Computed values

According to r2SCAN+rVV10, Al substituting for Pt in YPt2B (P3212) (1 in 18) (remark: doubtful) has a ΔE_sub of 2.32 eV.
According to r2SCAN+rVV10, a lead-for-tantalum substitution in Ba₂LaTaO₆ (R3̄, No. 148) (1 of 4 replaced) (remark: doubtful: it includes the strain energy of another functional's geometry) has a ΔE_sub of 9.74 eV.